At the r2SCAN level, an O vacancy near the interface of monoclinic ZrO2(001) on amorphous SiO2 (0.6 Å into the amorphous SiO2 from interface 2, at a site bonded to 1 Si + 1 Zr) (remark: one site in one model; shallow levels aren't counted) shows a favored charge state at EF = EV of monoclinic ZrO₂ of 2 e and a stable charge with the Fermi level at the CBM of monoclinic ZrO₂ of -1 e.